Simulation summary

PBEsol+DMFT run on Co2Fe7 intermetallic [P-31m] finished: calculated VBM–CBM gap = 0.0 eV
AFQMC run on CsBr3 (cesium bromide) [R-3m] finished: crystal binding energy relative to isolated atoms = 2.292 eV per atom